an extra Mo atom in amorphous GeSe, charge +3, Fermi level at mid-gap, mean over cells' lowest sites; r2SCAN (remark: not checked against measurements; a learned potential made the glass); solution energy (against bulk Mo) 1.22 eV; solution energy (against a free Mo atom) -4.39 eV
Ni2Si (Pnma), La on Ni's site, the lowest of the inequivalent sites; RPBE on r2SCAN geometries (remark: not checked against measurements); solution energy (against bulk La and bulk Ni) 3.77 eV
HfB<sub>2</sub> (hafnium diboride) (P6/mmm, No. 191), K atom occupying a Hf lattice site, Δμ<sub>i</sub> ≤ 0 and vacancy E<sub>f</sub> ≥ 0 as the only bounds on the rich limits, no limits from other compounds; optB86b-vdW on r2SCAN geometries (remark: not checked against measurements; may not be converged with the cell's size); solution energy (Hf-rich, K from bulk K) 6.90 eV; solution energy (B-rich, K from bulk K) 3.77 eV
interstitial Ga in amorphous La<sub>2</sub>Si<sub>2</sub>O<sub>7</sub>, q = +2, midgap Fermi level, mean over the most stable site in each supercell; r2SCAN+rVV10 on r2SCAN geometries (remark: not checked against measurements; a learned potential made the glass); solution energy (against bulk Ga) 0.31 eV; solution energy (against a free Ga atom) -2.72 eV
interstitial B in amorphous Ti<sub>35</sub>Al<sub>15</sub>N<sub>50</sub>, seeded in the largest open-volume sites and relaxed, site-averaged; r2SCAN (remark: not checked against measurements; a learned potential made the glass; the glass settled further at some sites); solution energy (against bulk B) 0.67 eV
ZrSi<sub>2</sub> (zirconium disilicide) (Cmcm, No. 63), one O atom captured by the Zr monovacancy, O adjacent to 2 Si, relative to the defect-free crystal and gas-phase O<sub>2</sub>, pure Zr as reservoir for the removed Zr; PBEsol on rescaled r2SCAN geometries (remark: not checked against measurements); solution energy (without zero-point energy) 1.70 eV; solution energy (with zero-point energy from r2SCAN) 1.74 eV
IrSi (Pnma), S trapped at a vacancy of Ir, S next to 4 Si and 1 Ir, including the vacancy's formation, S taken from H2S with release of H2, removed Ir referred to the pure element; PBEsol on rescaled r2SCAN geometries (remark: not checked against measurements); solution energy (without zero-point energy) 2.40 eV; solution energy (with zero-point energy from r2SCAN) 2.32 eV
amorphous Na<sub>2</sub>Si<sub>2</sub>O<sub>5</sub> network, one H2O molecule, most stable site in a single supercell, center 2.28 Å from the nearest unperturbed host atom, shortest guest–host distance d(H–O) = 1.58 Å; r2SCAN on r2SCAN+rVV10 geometries (remark: not checked against measurements; a learned potential made the glass; bonds of the glass change; for the intact gas, which may also react with the glass); solution energy (from the free gas, negative if bound) -1.01 eV
interstitial Ge in organosilicate glass (SiCOH) with CH<sub>2</sub> making up a quarter of the inter-silicon bridges, q = +2, midgap Fermi level, mean over the most stable site in each supercell; HSE06 on r2SCAN geometries (remark: not checked against measurements; the glass is a bond-switching model); solution energy (against a free Ge atom) 1.08 eV
NbSi<sub>2</sub> (niobium disilicide) (P6<sub>2</sub>22, No. 180), Cr atom occupying a Si lattice site, Δμ<sub>i</sub> ≤ 0 and vacancy E<sub>f</sub> ≥ 0 as the only bounds on the rich limits, no limits from other compounds; optB86b-vdW on r2SCAN geometries (remark: not checked against measurements); solution energy (Nb-rich, Cr from bulk Cr) 1.24 eV; solution energy (Si-rich, Cr from bulk Cr) 2.04 eV
interstitial Rh in amorphous TiSi<sub>2</sub>O<sub>6</sub>, q = -1, midgap Fermi level, mean over the most stable site in each supercell; r2SCAN (remark: not checked against measurements; a learned potential made the glass); solution energy (against bulk Rh) 3.93 eV; solution energy (against a free Rh atom) -1.47 eV
Al<sub>3</sub>Ni<sub>2</sub> (P-3m1, No. 164), Sb atom occupying an Al lattice site, lowest-energy inequivalent site, rich limits bounded by the elemental phases or spontaneous vacancy formation, competing compounds not considered; r2SCAN (remark: not checked against measurements); solution energy (Ni-rich, Sb from bulk Sb) -0.20 eV; solution energy (Al-rich, Sb from bulk Sb) 0.87 eV
AlNTi<sub>2</sub> (P6<sub>3</sub>/mmc, No. 194), Mn atom occupying a N lattice site; optB86b-vdW on r2SCAN geometries (remark: not checked against measurements); solution energy (against bulk Mn and N2) 7.82 eV
Al<sub>3</sub>Ru<sub>2</sub> (I4/mmm, No. 139), Zr atom occupying an Al lattice site, lowest-energy inequivalent site, rich limits bounded by the elemental phases or spontaneous vacancy formation, competing compounds not considered; RPBE on r2SCAN geometries (remark: not checked against measurements); solution energy (Ru-rich, Zr from bulk Zr) -1.23 eV; solution energy (Al-rich, Zr from bulk Zr) -0.11 eV
MoP (molybdenum phosphide) (P-6m2, No. 187), Sn atom occupying a Mo lattice site; r2SCAN (remark: not checked against measurements); solution energy (against bulk Sn and bulk Mo) 4.99 eV
MoN (molybdenum mononitride) (Pnma, No. 62), one S atom captured by the Mo monovacancy, S in V_Mo (5 Mo, 4 N nearby), displaced host N, solution energy with vacancy formation, S from H<sub>2</sub>S, H<sub>2</sub> released, μ_Mo = elemental Mo; RPBE on rescaled r2SCAN geometries (remark: not checked against measurements; the defect's cell may have distorted, which slightly raises its energy); solution energy (without zero-point energy) 3.76 eV; solution energy (with zero-point energy from r2SCAN) 3.70 eV
RhSi (rhodium silicide) (Pnma, No. 62), Pd atom occupying a Si lattice site, Δμ<sub>i</sub> ≤ 0 and vacancy E<sub>f</sub> ≥ 0 as the only bounds on the rich limits, no limits from other compounds; RPBE on r2SCAN geometries (remark: not checked against measurements); solution energy (Rh-rich, Pd from bulk Pd) 1.24 eV; solution energy (Si-rich, Pd from bulk Pd) 2.82 eV
interstitial W in amorphous W<sub>50</sub>Si<sub>20</sub>N<sub>30</sub>, seeded in the largest open-volume sites and relaxed, site-averaged; r2SCAN (remark: not checked against measurements; a learned potential made the glass; an estimate, as the glass settled further at some sites); solution energy (against bulk W) 0.73 eV
Mo3Si (Pm-3n), Rh on Mo's site, rich limits set by the pure elements or spontaneous vacancies, ignoring other compounds; RPBE on r2SCAN geometries (remark: not checked against measurements); solution energy (Mo-rich, Rh from bulk Rh) 0.63 eV; solution energy (Si-rich, Rh from bulk Rh) 0.22 eV
an extra Ag atom in amorphous LaAlO3, charge +1, Fermi level at mid-gap, mean over cells' lowest sites; r2SCAN (remark: not checked against measurements; a learned potential made the glass); solution energy (against bulk Ag) 1.35 eV; solution energy (against a free Ag atom) -1.52 eV
AlN<sub>2</sub>Ti (I4<sub>1</sub>/amd, No. 141), Mg atom occupying a Ti lattice site, alloy with ordered site occupancies; PBEsol on r2SCAN geometries (remark: not checked against measurements); solution energy (against bulk Mg and bulk Ti) 1.24 eV
TiSi<sub>2</sub> (titanium disilicide) (Cmcm, No. 63), one N atom captured by the Ti monovacancy, N neighboring 3 Si and 1 Ti, vacancy creation included, reference states: N<sub>2</sub>(g) for added N, elemental titanium for removed Ti; r2SCAN (remark: not checked against measurements); solution energy (without zero-point energy) 2.98 eV; solution energy (with zero-point energy) 3.02 eV
IrO2 (P42/mnm), Ti on Ir's site; PBEsol on r2SCAN geometries (remark: not checked against measurements); solution energy (against bulk Ti and bulk Ir) -6.31 eV
interstitial Ni in amorphous TiSi<sub>2</sub>O<sub>6</sub>, q = +2, midgap Fermi level, mean over the most stable site in each supercell; DD-PBE0 on r2SCAN geometries (remark: not checked against measurements; a learned potential made the glass; the glass settled further in some cells); solution energy (against a free Ni atom) -4.32 eV